1. normal-density SiO2 continuous random network generated by bond switching, one H2 molecule, site of lowest insertion energy in one supercell, nearest atom of the unperturbed glass 2.99 Å from its center, tightest contact H–O 2.64 Å: PBE0-D3(BJ) on r²SCAN+rVV10 geometries (remark: not checked against measurements; the glass is a bond-switching model) E_sol (vs. free gas, < 0 if bound) -0.15 eV
2. amorphous InGaZnO4 with 6.9 OH per nm², C atom (bonded to 3 H and Si; one of 3 alike) of intact adsorbed SiMe3Cl, coverage 0.86 per nm²: r²SCAN ΔSCF on r²SCAN+rVV10 geometries (remark: not checked against measurements; one small patch, and a learned potential made the glass; the surface is metastable, as it has a lower form; partly dissociated, with a bond stretched by over 18%; at best metastable, as a reacted form is lower) C 1s core-level shift with respect to C bound to 3 H and Si in gaseous trimethylchlorosilane -1.41 eV, initial-state part of the C 1s shift (relative to C bonded to 3 H and Si in gaseous SiMe3Cl) -0.31 eV, final-state (screening) part of the C 1s shift (relative to C bonded to 3 H and Si in gaseous SiMe3Cl) -1.10 eV